Formula & Space group & Case & Theory & Remark & Result \\
\hline
AlN(0001) with 75% of the surface Al atoms bearing NH$_2$ and 25% bearing NH$_3$ & - & reaction Ru(PhEt)(Et-chd) → Ru(PhEt)* + Et-chd (Ru(PhEt)(Et-chd) = (1-ethyl-1,4-cyclohexadiene)(ethylbenzene)ruthenium), 1.00 nm² cell, gas at 10 Pa & transition-state theory on HSE06-D3(BJ)//r²SCAN+rVV10 & r2SCAN+rVV10 missed its lab check on sticking probabilities; a lower path may exist; an upper limit; crowded by its periodic images; from a constrained structure, not a true saddle; the polar slab has an unscreened field; the product isn't quite the equation's; with estimated vibrations & log10 of the net turnover frequency in s⁻¹ at 150 °C, neglecting competing reactions -18.8; log10 of the net turnover frequency in s⁻¹ at 250 °C, neglecting competing reactions -16.0; log10 of the net turnover frequency in s⁻¹ at 350 °C, neglecting competing reactions -14.0; log10 of the net turnover frequency in s⁻¹ at 450 °C, neglecting competing reactions -12.6 \\
RhCl(CO)$_2$* + AlH$_2$* → Rh(CO)$_2$* + AlH$_2$Cl* on RhAl(110) (Al/Rh termination) & - & - & r²SCAN+rVV10//rev-vdW-DF2 & the same calculation in rev-vdW-DF2 missed its lab check; the saddle is only one stage's, and another may be higher; DFT didn't follow the whole path; the saddle is mainly another motion than the bond's breaking & energy barrier measured from the isolated adsorbed reactants 0.58 eV \\
cubic Ag (metallic silver) & Fm-3m, #225 & Bi on Ag's site at the intrinsic stacking fault on (111), relative to its site in the bulk & r²SCAN (VASP) & not checked against measurements & site energy at 1.2 Å from the fault center (hexagonal stacking) -0.052 eV; segregation energy in a cubic-stacked layer 3.6 Å from the fault centre -0.020 eV; segregation energy in a cubic-stacked layer 5.9 Å from the fault centre -0.006 eV; segregation energy in a cubic-stacked layer 10.7 Å from the fault centre -0.001 eV \\
the gas-phase dissociative ionization e⁻ + Re(OH)4 → Re(OH)3⁺ + OH + 2 e⁻ & - & - & r²SCAN-D4//ωB97X-D3(BJ) & not checked against measurements; a ground state's spin is unsure & reaction threshold energy from thermochemistry at 0 K 10.84 eV \\
ZrO2 & P42/nmc & Mo on Zr's site & r²SCAN with HSE06 band edges & such peaks were too low in GaN & emission peak energy for radiative hole capture in charge state +1 1.95 eV \\
Ga-Zn-O in the amorphous phase (Ga:Zn at. ratio 1:2) & - & O atom (bonded to 2 Ga and 1 Zn; 2.76 Å from the defect) at interstitial H (charge -1; as H on metal; nearest metals Zn at 1.7 Å, Zn at 1.7 Å, Zn at 2.6 Å, Ga at 2.6 Å and Zn at 3.4 Å) & r²SCAN & not checked against measurements; a learned potential made the glass; usually not the lowest form at this charge; without the cell's charged background, about 0.2 eV higher per unit of positive charge; with the core hole its sign may differ & initial-state contribution to the O 1s binding energy shift from the average over O atoms in the defect-free film -0.04 eV; O 1s binding energy shift in the initial-state approximation, relative to the same atom without the defect -0.26 eV \\
a-Si$_2$N$_2$O surface with 1.7 NH$_2$ nm⁻², 3.4 OH nm⁻² and 3.4 NH nm⁻² & - & reaction O-H* + HfCl4 → O-HfCl3* + HCl at a full inhibitor layer of (dimethylamino)trimethylsilane (bound by SiMe3(NMe2) + H* → SiC3H9* + C2H7N; 2.5 per nm²), less one molecule per cell,, 1.18 nm² cell, gas at 10 Pa & transition-state theory on ωB97M-V//r²SCAN+rVV10 & not checked against measurements; its edge-sharing tetrahedra may be unusually reactive; no saddle was found; one patch of a glass that a learned potential made; the products lie above the transition state; the slab has a lower form; with estimated vibrations & log10 of the probability of reaction per gas-surface collision at 250 °C -0.9 \\
the reaction CHNH* → CH* + NH* on Si-terminated Mo3Si(110) & - & - & RPBE//rev-vdW-DF2 & not checked against measurements & reaction energy relative to isolated adsorbed species, without coadsorbate interactions -0.28 eV \\
gas-phase reaction InMe2(dmp) → InMe2 + dmp & - & dmp: 3-dimethylaminopropyl & r²SCAN-D4//PBE0-D3(BJ) & not checked against measurements & bond dissociation energy at 298 K (as an enthalpy) 288.8 kJ/mol \\
amorphous GeO2 & - & reaction Ge-O + HF → Ge-F + H-O of one molecule with one Ge-O bond, at one 1.76 Å bond picked as typical, with the attacked Ge bonded to O at 1.74, O at 1.76, O at 1.76 and O at 1.77 Å, and the leaving O to 2 Ge at an angle of 126° to the bond, at the transition state & r²SCAN+rVV10 & a learned potential made the glass; the attacked bond doesn't fully break & partial charge of the attacked germanium from Bader analysis 2.52 e; partial charge (Bader) on the leaving O -1.25 e; Bader charge of the molecule-derived F -0.75 e; Bader charge of the transferred hydrogen 0.68 e \\
a-InGaZnO (In:Ga:Zn = 3:1:1) & - & O atom (bonded to 4 In at 2.20 to 2.51 Å), defect-free, quenched sample 2 & LAK on r²SCAN geometries & such values missed their lab check; a learned potential made the glass & C_Q(¹⁷O) 1.26 MHz \\
the reaction CF3CO* → CF3* + CO* on Rh(111) precovered with 6.0 O per nm² & - & 1.01 nm² cell & RPBE//rev-vdW-DF2 & not checked against measurements & reaction energy relative to isolated adsorbed species, without coadsorbate interactions -0.98 eV \\
gaseous W(NtBu)(NMe2)⁻ & - & triplet, anion of: (tert-butylimido)(dimethylamido)tungsten & ωB97M-V//ωB97X-D3(BJ) & the singlet is spin-contaminated, so the true gap is probably about twice this; a ground state's spin is unsure & singlet energy relative to the triplet (without ZPE) 0.36 eV \\
In-Ga-O in the amorphous phase (In:Ga at. ratio 2:1) & - & In atom (bonded to 5 O at 2.07 to 2.43 Å), defect-free, quenched sample 1 & LAK on r²SCAN geometries & such values missed their lab check, which had only other elements; a learned potential made the glass & ¹¹⁵In quadrupolar coupling constant C_Q -208 MHz \\
orthorhombic HfO$_2$ (hafnium(IV) oxide) & Pca2$_1$, #29 & H in an interstitial position complexed with a N substitutional on O, charge -2, at a 4-fold site of O, C1 symmetry, local vibrational mode: the 2nd highest of 3 & HSE06 at r²SCAN's lattice & - & ν$_{harm}$ 1312 cm⁻¹ \\
GaN (gallium mononitride) & - & Pt substitutional on Ga, charge 0, spin 3/2, about C3v symmetry, nucleus: Ga with 4 N at 1.94 to 1.95 Å, 3.22 Å from the atom with the most spin, mean of 3 alike & r²SCAN on HSE06 geometries & - & ⁶⁹Ga quadrupolar coupling constant C$_Q$ 4.62 MHz; site spin magnetisation (Voronoi-cell integration) 0.006 electrons \\